With optB88-vdW//rev-vdW-DF2, we obtain for Ir(CH2CHCH2)(CO)3(ads) → Ir(CO)3(ads) + CH2CHCH2(ads) on Ir(111) (remark: the same calculation in rev-vdW-DF2 missed its lab check; a bond is so stretched that an adsorbate may be little more than its pieces; a ligand is bound by another atom than usual; it probably has a faster way to split) an activation barrier from the adsorbed reactant of 0.64 eV.
With ωB97M-V/C-PCM//B3LYP-D4, we obtain for the aqueous cleavage of the Si-O bond of Si(OSiH3)2(SiH3)-OSiH3 (a cluster model of silicon's native oxide) by water (in neat water with 3 additional explicit waters, associative route) (remark: this method missed its lab check) a Gibbs energy of the reactant complex relative to the separated reactants (25 °C) of 37.4 kJ/mol, a Gibbs energy of the first transition state relative to the separated reactants (Si-O forms and 2 H transfers, 25 °C) of 107.4 kJ/mol, a Gibbs energy of the intermediate relative to the separated reactants (adduct, 25 °C) of 93.2 kJ/mol and a Gibbs energy of the product complex relative to the separated reactants (25 °C) of 36.9 kJ/mol.
Calculations on gaseous Zr(NMe2)3 with PBE0-D3(BJ) yield a dipole moment of 0.15 D, a HOMO energy of -3.89 eV, a calculated HOMO-LUMO gap of 3.01 eV, a zero-point energy of 639.4 kJ/mol, a standard entropy at 298 K of 526 J/(mol K) and a harmonic wavenumber of the strongest infrared band of 2968 cm-1.
Calculations on a two-atom system of uncharged Nb and Lu in free space (lowest-energy state found, zero impact parameter, as a function of c.m. collision energy) with scalar-relativistic MP2 (remark: not checked against measurements) yield a distance of closest approach (at 30 eV) of 1.391 Å.
With GGA-PBEsol, we obtain for Zn→Al substitution (Zn in place of Al) at the Σ3 (112)[1-10] symmetric tilt GB in CsCl-structure NiAl (solute coverage of one atom per 0.80 nm²) (remark: not checked against measurements) a Rice-Wang change in the work of separation per solute atom (negative if embrittling) (solute at its most stable site on either fracture surface) of -0.12 eV.
Calculations on the reaction O-H* + RuO4 → O-RuO3(OH)* on native oxide of tungsten, modeled as amorphous WO3 with 4.1 OH per nm² (A = 1.46 nm² per cell) with optB88-vdW//r2SCAN+rVV10 (remark: not checked against measurements; one patch of a glass that a learned potential made; the product isn't quite the equation's) yield a reaction energy (from the separated reactants to the adsorbed products) of 0.25 eV.
With r²SCAN, we obtain for the aluminum interstitial in niobium monocarbide (NbC) (Fm-3m) (remark: not checked against measurements) a solution energy (against bulk Al) of 6.74 eV.
With optB88-vdW//rev-vdW-DF2, we obtain for CH3O adsorbed on Mo(321) (remark: the same calculation in rev-vdW-DF2 missed its lab check) a formation energy (against CH4(g), H2O(g) and H2(g)) of -0.92 eV.
With HSE06 on r2SCAN+rVV10 geometries, we obtain for a substrate-free ZrO2 film 8 cation layers thick, cut parallel to the (011) plane of the monoclinic P21/c crystal (clean film held at -3% biaxial lattice strain) (remark: this method missed its lab check; the k-mesh can miss a band edge) an ionisation energy (from the bulk band edge, mean of both faces) of 8.25 eV.
With r2SCAN with HSE06 band edges, we obtain for Mo on Y's site in rhombohedral YOF (R-3m) a highest stable charge of 3 e.
With r²SCAN, we obtain for a Ga atom (neighbours O at 1.83, 1.83, 1.97 and 2.23 Å; H at 1.70 Å; nearest metal In at 2.94 Å; 1.7 Å from the defect) at an O vacancy holding one H (charge +1; as H on metal; the missing O was bonded to 2 In and 1 Ga; nearest metals Ga at 1.9 Å, In at 2.1 Å, In at 2.7 Å, In at 3.5 Å and In at 3.6 Å) in InGaZnO4 in the amorphous phase (remark: such values missed their lab check; a learned potential made the glass) a quadrupole coupling C_Q of ⁷¹Ga of -20.8 MHz and a field-gradient asymmetry η of 0.42.
Calculations on Ruddlesden-Popper Sr2TiO4 with 1 K for Sr and 1 Ta for Ti in 4 formula units (lowest arrangement found, stress-free, space group Pmm2, the ideal Ruddlesden-Popper cell's axes a ≤ b, single domain at 0 K and fixed strain) with GGA-PBEsol (remark: the same calculation in r2SCAN+rVV10 missed its lab check; the cell is polar, so this may be a frozen ferroelectric's response) yield a mean static permittivity of 96.5, a static permittivity along a of 136, a static permittivity along b of 136 and a static permittivity along c of 17.5.
Calculations on the gas-phase ion-pair formation e⁻ + GeMe2(OMe)2 → GeMe(OMe)2⁺ + CH3⁻ + e⁻ with PBE0-D3(BJ)//ωB97X-D3(BJ) (remark: not checked against measurements) yield a thermochemical threshold energy at 0 K of 10.02 eV.
With scalar-relativistic ωB97M-V, we obtain for a two-atom system of uncharged B and Xe in free space (lowest-energy state found, zero impact parameter, as a function of c.m. collision energy) (remark: not checked against measurements) a distance of closest approach (at 1 eV) of 2.181 Å, a distance of closest approach (at 3 eV) of 1.839 Å, a distance of closest approach (at 10 eV) of 1.498 Å, a distance of closest approach (at 30 eV) of 1.214 Å, a distance of closest approach (at 100 eV) of 0.897 Å and a distance of closest approach (at 300 eV) of 0.639 Å.
With LAK on r2SCAN geometries, we obtain for an O atom (neighbours Ga at 1.85 Å (which has 4 O), Zn at 1.93 Å (4 O), Zn at 1.98 Å (4 O); H at 2.18 Å; 2.18 Å from the defect) at interstitial H (charge 0; as H on metal; nearest metals Zn at 1.8 Å, Zn at 1.8 Å, Ga at 2.9 Å, Ga at 2.9 Å and Zn at 3.2 Å) in amorphous In-Ga-Zn oxide (In:Ga:Zn = 1:3:6) (remark: a learned potential made the glass; the structure isn't a minimum in HSE06; this form is never the stable one in HSE06) a net s spin on the atom (in its PAW sphere) of 0.007 electrons and a net p spin on the atom (in its PAW sphere) of 0.194 electrons.
Calculations on the reaction SiH2Cl2* → SiHCl2* + H* on Ni/Si-terminated NiSi(111) precovered with 2.6 Si per nm² (1.16 nm² cell) with rev-vdW-DF2 yield a Si-H distance in the transition state (breaking bond) of 1.65 Å, a magnitude of the transition state's imaginary frequency (rigid slab) of 56 cm-1, a net Bader charge on the adsorbate in the transition state of -0.09 e and a zero-point correction to the forward barrier of -0.03 eV.
With PBEsol ΔSCF on r2SCAN geometries, we obtain for an arsenic substitutional on zinc in wurtzite zinc oxide (P6_3mc) (charge +3, atom: O with 1 As at 1.72 Å and 3 Zn at 2.21 to 2.24 Å, 1.7 Å from the defect) (remark: such values missed their lab check) a core-level O 1s binding-energy shift (relative to the perfect crystal) of 2.80 eV.
Calculations on Pd2In3 intermetallic (P-3m1) ((10-10) surface orientation, [-12-10] transport direction, no grain boundaries, purely diffuse surface scattering) with r2SCAN + a Boltzmann size-effect model (remark: not checked against measurements; its bulk resistivity comes from a calculation that missed its lab check) yield a thin-film resistivity at 295 K (5 nm thick) of 22.3 μΩ cm, a thin-film resistivity at 295 K (10 nm thick) of 15.3 μΩ cm and a thin-film resistivity at 295 K (20 nm thick) of 11.4 μΩ cm.
With B2GP-PLYP-D3(BJ)//ωB97X-D3(BJ), we obtain for F⁻ production by DEA to gas-phase MoH2F4 with MoH2F3 as the neutral fragment (remark: not checked against measurements) a thermochemical threshold energy at 0 K of 0.31 eV.
With ωB97X-D3(BJ), we obtain for the gas-phase reaction Si(CH3)3(N(CH3)2) + HOSiH2OSiH2OH → Si(CH3)3(OSiH2OSiH2OH) + HN(CH3)2 (second reactant: a molecular model of a pair of neighbouring silanols; surface modeled: silica) a Si-N distance (reacting bond in the first reactant) of 1.74 Å, a Si-N Mayer bond order (reacting bond in the first reactant) of 1.07, a Hirshfeld charge on the Si in the first reactant of 0.41 e, a H-O distance (reacting bond in the second reactant) of 0.97 Å and a H-O Mayer bond order (reacting bond in the second reactant) of 0.93.
Calculations on Ti-alloyed polar Pca2₁ HfO2 with Ti on 6.25% of cation sites ((001) thin film under -1% biaxial strain, one quasirandom Hf30Ti2O64 supercell) with r2SCAN+rVV10 (remark: not checked against measurements) yield a calculated band gap (counting any defect levels) of 3.4 eV.
With PBEsol + Landauer transport, we obtain for interstitial hydrogen at an asymmetric 70° grain boundary in hexagonal close-packed ruthenium, boundary planes (10 -6 -4 1)/(8 -6 -2 -9) (112 sites prescreened with a machine-learned potential, this one at rank 36 from the most stable, 0.99 solute atoms per square nanometre) (remark: the same calculation in r2SCAN missed its lab check on pure metals' clean boundaries) a specific resistance added to the clean boundary's of 0.005 fΩ m², a specific resistance of 0.768 fΩ m², a mean electron reflection probability (incident from the (10 -6 -4 1) grain) of 51.7 %, a mean electron reflection probability (incident from the (8 -6 -2 -9) grain) of 57.6 % and a Landauer conductance per area of 0.7119 ×10¹⁵ S/m².
Calculations on the reaction [C8H17O3P]H* + Ru(EtCp)2 → [C8H17O3P]Ru(EtCp)* + EtCpH (Ru(EtCp)2 = bis(ethylcyclopentadienyl)ruthenium) at a full inhibitor layer of octylphosphonic acid (bound by OctPO3H2 + OH* → PC8H18O3* + H2O; 0.7 per nm²) on methylated amorphous SiO2 with 2.8 × 10¹⁴ Si-CH3/cm² and 1.4 × 10¹⁴ OH/cm² (SiOCH model) (A = 1.45 nm² per cell) with r2SCAN+rVV10 (remark: not checked against measurements; an unconfirmed saddle; one patch of a glass that a learned potential made; the slab may have a lower form) yield a transition-state energy (relative to the separated reactants) of 1.20 eV and an activation barrier (from the adsorbed state) of 2.09 eV.
With PBEsol on HSE06 geometries, we obtain for the complex formed by a nitrogen vacancy and an iron substitutional on gallium in wurtzite gallium nitride (P6_3mc) (charge +3, spin 5/2, about C3v symmetry, nucleus: N with 1 Fe at 1.90 Å and 3 Ga at 1.94 to 2.00 Å, 1.9 Å from the atom with the most spin, mean of 3 alike) an isotropic ¹⁴N hyperfine coupling a of 2.87 MHz, an axial ¹⁴N hyperfine coupling b (A∥ = a + 2b) of 0.67 MHz, a quadrupole coupling eQVzz/h of ¹⁴N of -0.83 MHz and a net spin on the atom (in its Voronoi cell) of 0.235 electrons.